When LiZn2InSe4 in I-42m (at 0.5 GPa) is calculated with HSE06@PBE, the calculated minimum direct energy gap is 2.236 eV.

When cubic lead titanium oxide in Pm3̄m is calculated with B3PW91, the calculated minimum direct energy gap is 2.993 eV.